{"compound": "Ho₂O₂Se(0001)/hexagonal Si₃N₄(0001)", "method": "r2SCAN+rVV10", "work of separation [J/m²]": 3.54, "shortest distance across [Å]": 1.69, "interface dipole [eV]": -1.95}
{"compound": "F-43m CdS(110) on Pnma SnSe(100)", "method": "r2SCAN+rVV10", "work of separation [J/m²]": 0.341, "shortest distance across [Å]": 2.86, "interface dipole [eV]": 0.549}
{"compound": "Ag(111)/Mg₃Nb₆O₁₁(0001)", "method": "r2SCAN+rVV10", "remark": "this method failed a lab check: work of separation", "work of separation [J/m²]": 1.28}
{"compound": "P63/mmc WS2(0001) on F-43m InP(111)B", "method": "r2SCAN+rVV10", "work of separation [J/m²]": 0.257, "shortest distance across [Å]": 3.44, "interface dipole [eV]": -0.268}
{"compound": "Fm-3m Al(111) on Pmmn Cu3Sn(100), fit 2", "method": "r2SCAN+rVV10", "work of separation [J/m²]": 2.27, "shortest distance across [Å]": 2.58, "contact potential [eV]": -0.685}
{"compound": "I4/mmm TiAl3(112) on Pnma YAlO3(100), fit 2", "method": "r2SCAN+rVV10", "remark": "this method failed a lab check: work of separation", "work of separation [J/m²]": 1.41}
{"compound": "AuI(001)/YN(100)", "method": "r2SCAN+rVV10", "work of separation [J/m²]": 0.391, "shortest distance across [Å]": 2.96, "interface dipole [eV]": 0.530}
{"compound": "Bi₂GeTe₄(0001)/Bi₂Te₃(0001)", "method": "r2SCAN+rVV10", "work of separation [J/m²]": 0.315, "shortest distance across [Å]": 3.93, "interface dipole [eV]": 0.0580}